{"formula": "CF₄ on an a-HfO₂ surface with an OH density of 6.7 nm⁻²", "case": "coverage 0.84 per nm², intact", "xc": "ωB97M-V//r2SCAN+rVV10", "remark": "not checked against measurements; one small patch, and a learned potential made the glass", "binding energy to the surface (negative if bound) [eV]": -0.38}
{"formula": "AlCl₃ on the clean TiO₂-terminated tetragonal SrTiO₃(001) surface", "case": "coverage 0.83 per nm², intact", "xc": "rev-vdW-DF2//r2SCAN+rVV10", "remark": "not checked against measurements; partly dissociated, with a bond stretched by over 18%; the real surface's reconstruction is left out; counts from the monomer, though the vapour can be largely dimers", "binding energy to the surface (negative if bound) [eV]": -3.55}
{"formula": "tricarbonyl(2,3-dimethylbutadiene)ruthenium adsorbed on amorphous SiO2 with 2.1 OSiMe3 and 2.1 OH per nm²", "case": "coverage 0.69 per nm², intact", "xc": "RPBE-D3//r2SCAN+rVV10", "remark": "not checked against measurements; one small patch, and a learned potential made the glass; the surface is metastable, as it has a lower form", "binding energy to the surface (negative if bound) [eV]": -0.70}
{"formula": "TiCl₄ on C-type (bixbyite) Y₂O₃(111) after fluorination to 3.1 bridging F per square nanometre", "case": "coverage 0.52 per nm², intact", "xc": "RPA@PBEsol//r2SCAN+rVV10", "remark": "not checked against measurements; partly dissociated, with a bond stretched by over 18%; a bond of the surface opens", "binding energy to the surface (negative if bound) [eV]": -2.58}